First-principles data

Formula  Case  Method  Remark  Result
amorphous In-Ga-Zn-O (In:Ga:Zn = 4:1:1)  O atom (bonded to 2 In and 1 Ga; 3.52 Å from the defect) at interstitial H (charge +1; as a hydroxyl; nearest metals Zn at 2.3 Å, Ga at 2.5 Å, In at 2.6 Å, In at 3.4 Å and In at 3.4 Å)  HSE06 on r2SCAN geometries  such values missed their lab check; a learned potential made the glass; includes a lasting rearrangement of the glass  ¹⁷O QCC (C_Q) 4.75 MHz
amorphous In-Ga mixed oxide with a molar In-to-Ga ratio of 2:1  O atom (neighbours Ga at 1.85 Å (which has 4 O), In at 2.24 Å (5 O), In at 2.34 Å (5 O), In at 2.54 Å (6 O); 2.3 Å from the defect) at an O vacancy holding one H (charge +1; as H on metal; the missing O was bonded to 2 In and 2 Ga; nearest metals Ga at 1.8 Å, In at 2.2 Å, Ga at 2.3 Å, In at 2.4 Å and Ga at 3.4 Å)  HSE06 on r2SCAN geometries  such values missed their lab check; a learned potential made the glass; the structure isn't a minimum in HSE06  ¹⁷O QCC (C_Q) -3.39 MHz; asymmetry parameter η of the electric field gradient tensor 0.75
amorphous Ga-Zn mixed oxide with a molar Ga-to-Zn ratio of 1:1  O atom (bonded to 3 Ga; 3.57 Å from the defect) at interstitial H (charge -1; as a hydroxyl; nearest metals Zn at 2.4 Å, Zn at 2.5 Å, Ga at 2.6 Å, Zn at 2.7 Å and Ga at 2.9 Å)  DFT (r2SCAN)  such values missed their lab check; a learned potential made the glass; metals trap two of the electrons  ¹⁷O QCC (C_Q) 5.61 MHz; asymmetry parameter η of the electric field gradient tensor 0.53
amorphous In2O3 (a-In2O3)  O atom (bonded to 3 In; 2.77 Å from the defect) at interstitial H (charge -1; as H on metal; nearest metals In at 1.9 Å, In at 2.1 Å, In at 2.9 Å, In at 3.3 Å and In at 3.4 Å)  HSE06 on r2SCAN geometries  such values missed their lab check; a learned potential made the glass; usually not the lowest form at this charge  ¹⁷O QCC (C_Q) 5.27 MHz
amorphous In-Zn mixed oxide with a molar In-to-Zn ratio of 1:3  O atom (bonded to 2 In and 2 Zn; 2.10 Å from the defect) at an O vacancy holding two H (charge 0; as two H on metals; the missing O was bonded to 3 In and 1 Zn; nearest metals In at 1.7 Å, Zn at 2.3 Å, In at 2.4 Å, In at 2.7 Å and In at 3.6 Å)  HSE06 on r2SCAN geometries  such values missed their lab check; a learned potential made the glass; the sign means little, as η is near 1  ¹⁷O QCC (C_Q) -2.51 MHz
amorphous Ga2O3 (a-Ga2O3)  O atom (bonded to 3 Ga; 2.36 Å from the defect) at an O vacancy (charge +2; the missing O was bonded to 3 Ga; nearest metals Ga at 1.9 Å, Ga at 2.1 Å, Ga at 2.4 Å, Ga at 3.5 Å and Ga at 3.5 Å)  DFT (r2SCAN)  such values missed their lab check; a learned potential made the glass  ¹⁷O QCC (C_Q) -4.04 MHz; asymmetry parameter η of the electric field gradient tensor 0.72
amorphous In-Ga-Zn oxide (In:Ga:Zn = 1:3:2)  O atom (bonded to 3 Ga; 2.64 Å from the defect) at interstitial H (charge +1; as a hydroxyl; nearest metals Zn at 2.3 Å, Ga at 2.3 Å, Zn at 2.8 Å, Ga at 2.9 Å and Ga at 3.0 Å)  LAK on r2SCAN geometries  such values missed their lab check; a learned potential made the glass; includes a lasting rearrangement of the glass  ¹⁷O QCC (C_Q) 3.40 MHz
amorphous In-Ga-Zn-O (In:Ga:Zn = 3:2:1)  O atom (bonded to 2 In and 1 Ga; 3.62 Å from the defect) at an O vacancy holding two H (charge 0; as two H on metals; the missing O was bonded to 2 In, 1 Ga and 1 Zn; nearest metals Zn at 1.7 Å, Ga at 2.0 Å, In at 2.8 Å, In at 2.8 Å and In at 3.2 Å)  LAK on r2SCAN geometries  such values missed their lab check; a learned potential made the glass; includes a lasting rearrangement of the glass  ¹⁷O QCC (C_Q) 4.88 MHz
amorphous In-Ga-Zn-O (In:Ga:Zn = 2:3:1)  O atom (bonded to 4 In at 2.10 to 2.24 Å), undefected host, quenched structure no. 5  LAK on r2SCAN geometries  such values missed their lab check; a learned potential made the glass  ¹⁷O QCC (C_Q) -1.44 MHz
amorphous In-Ga mixed oxide with a molar In-to-Ga ratio of 1:2  O atom (bonded to 1 In and 3 Ga; to 3 Ga without the defect; 3.50 Å from the defect) at an O vacancy (charge 0; the missing O was bonded to 2 In and 1 Ga; nearest metals Ga at 1.6 Å, In at 1.7 Å, In at 2.7 Å, In at 2.9 Å and Ga at 3.4 Å)  DFT (r2SCAN)  such values missed their lab check; a learned potential made the glass  ¹⁷O QCC (C_Q) 3.10 MHz; asymmetry parameter η of the electric field gradient tensor 0.43
amorphous In-Zn mixed oxide with a molar In-to-Zn ratio of 1:5  O atom (bonded to 2 In and 2 Zn; 3.15 Å from the defect) at an O vacancy (charge 0; the missing O was bonded to 1 In and 3 Zn; nearest metals Zn at 1.7 Å, Zn at 1.7 Å, Zn at 1.7 Å, In at 2.5 Å and In at 3.4 Å)  LAK on r2SCAN geometries  such values missed their lab check; a learned potential made the glass  ¹⁷O QCC (C_Q) -1.97 MHz
amorphous Ga-Zn oxide (Ga:Zn = 5:1)  O atom (bonded to 2 Ga and 2 Zn; 2.81 Å from the defect) at an O vacancy (charge 0; the missing O was bonded to 3 Ga; nearest metals Ga at 1.5 Å, Ga at 1.6 Å, Ga at 2.3 Å, Ga at 3.4 Å and Ga at 3.4 Å)  HSE06 on r2SCAN geometries  such values missed their lab check; a learned potential made the glass; the sign means little, as η is near 1  ¹⁷O QCC (C_Q) -1.89 MHz
amorphous In-Ga mixed oxide with a molar In-to-Ga ratio of 1:5  O atom (bonded to 1 In and 2 Ga at 1.83 to 2.14 Å) (the lower in coupling of 2 such), undefected host, quenched structure no. 5  r2SCAN with semicore states  such values missed their lab check; a learned potential made the glass  ¹⁷O QCC (C_Q) 4.12 MHz
amorphous In-Ga-Zn-O (In:Ga:Zn = 3:1:1)  O atom (bonded to 1 In and 2 Ga; 3.42 Å from the defect) at an O vacancy holding one H (charge +1; as H on metal; the missing O was bonded to 3 In and 1 Zn; nearest metals In at 2.1 Å, In at 2.2 Å, Zn at 2.2 Å, In at 2.4 Å and Ga at 2.9 Å)  LAK on r2SCAN geometries  such values missed their lab check; a learned potential made the glass  ¹⁷O QCC (C_Q) 4.80 MHz
amorphous In-Zn mixed oxide with a molar In-to-Zn ratio of 1:1  O atom (neighbours Zn at 1.90 Å (which has 4 O), Zn at 1.96 Å (3 O), In at 2.05 Å (6 O), Zn at 2.29 Å (4 O); 2.52 Å from the defect) at an O vacancy with one H 2.3 Å away (charge -1; as H on metal; the missing O was bonded to 1 In and 3 Zn; the metals nearest to the vacant site are In at 1.9 Å, Zn at 2.0 Å, Zn at 2.2 Å, Zn at 2.2 Å and In at 3.0 Å)  LAK on r2SCAN geometries  such values missed their lab check; a learned potential made the glass; it may ionize in a larger cell; metals trap two of the electrons, and in HSE06 such forms are almost never as stable as charge +1  ¹⁷O QCC (C_Q) 1.77 MHz; asymmetry parameter η of the electric field gradient tensor 0.54
amorphous In-Zn mixed oxide with a molar In-to-Zn ratio of 2:1  O atom (bonded to 3 In and 1 Zn; 3.86 Å from the defect) at an O vacancy holding two H (charge 0; as two H on metals; the missing O was bonded to 4 In; nearest metals In at 1.7 Å, In at 2.4 Å, In at 2.4 Å, In at 2.8 Å and Zn at 3.7 Å)  LAK on r2SCAN geometries  such values missed their lab check; a learned potential made the glass; includes a lasting rearrangement of the glass  ¹⁷O QCC (C_Q) 3.25 MHz